DFT results

[r2SCAN+rVV10 with HSE06 band edges] Fm-3m Au(110) on Ia-3 Sc2O3(110) (remark: this method failed a lab check: a barrier's change between two metals on one substrate): electron Schottky barrier = 2.75 eV, hole Schottky barrier = 2.94 eV